crystal; space group; case; theory; remark; result
Au2Zn2In; I4/mmm; -; r2SCAN; -; density of states within about 0.4 eV of the Fermi level 0.310 states/eV per atom
CuYP; P6_3/mmc; neutral P-site vacancy (VP), 24-site supercell; mBEEF; -; density of states within about 0.4 eV of the Fermi level 0.499 states/eV per atom
In3S4; Fd-3m; Ni substituting for In (4-fold site), 8.33% Ni; HSE06; -; density of states within about 0.4 eV of the Fermi level 0.140 states/eV per atom
InAg2; P-6m2; neutral Ag-site vacancy (VAg) (site 3 of 4), 48-site supercell; r2SCAN; doubtful; density of states within about 0.4 eV of the Fermi level 0.245 states/eV per atom
Ir3RuNb2; P2/m; -; r2SCAN; -; density of states within about 0.4 eV of the Fermi level 0.485 states/eV per atom
CuZnAs; Cmc21; S substituting for As, 1 in 8; PBEsol; doubtful: this method may have relaxed the cell to another structure than the given one; density of states within about 0.4 eV of the Fermi level 0.173 states/eV per atom
InTi2N; P6_3/mmc; Ga substitutional on In (GaIn), site fraction 1/8; r2SCAN+SOC; -; density of states within about 0.4 eV of the Fermi level 0.493 states/eV per atom
Sr3Pd4Sb4; Pmmm; neutral Sr-on-Sb antisite (3-fold site), 33-atom cell; AM05; -; density of states within about 0.4 eV of the Fermi level 0.337 states/eV per atom
D022 Al3V; -; Be substitutional on Al (Be(Al)) (site 2 of 2), site fraction 1/27; r2SCAN+SOC; -; density of states within about 0.4 eV of the Fermi level 0.293 states/eV per atom
Sr4Au2N; I4/mmm; neutral Au-on-Sr antisite (14-fold site), 35-atom cell; HSE06; -; density of states within about 0.4 eV of the Fermi level 0.393 states/eV per atom
VMoO5; P4/n; Zr substituting for Mo, 1 in 4; MS-B86bl; -; "density of states within about 0.4 eV of the Fermi level 0.158 states/eV per atom; spin polarisation near the Fermi level 67.92 %; net spin moment of the cell 1.994 μB; largest spin moment on one atom 0.451 μB"
Ga6Co5; C2/m; neutral Co-on-Ga antisite (CoGa) (12-fold site), 33-site supercell; r2SCAN; -; "density of states within about 0.4 eV of the Fermi level 0.478 states/eV per atom; spin polarisation near the Fermi level -7.06 %; net spin moment of the cell 4.664 μB; largest spin moment on one atom 2.036 μB"